Calculations on a neutral Va$_{Ga}$ center (next to 4 As) in ordered In$_{0.5}$Ga$_{0.5}$As$_{0.75}$Sb$_{0.25}$ (Pmm2, no. 25) (32-atom cell, from the pure elements) with AM05 (remark: doubtful: it includes the strain energy of another functional's geometry) yield an E$_f$ of 2.51 eV.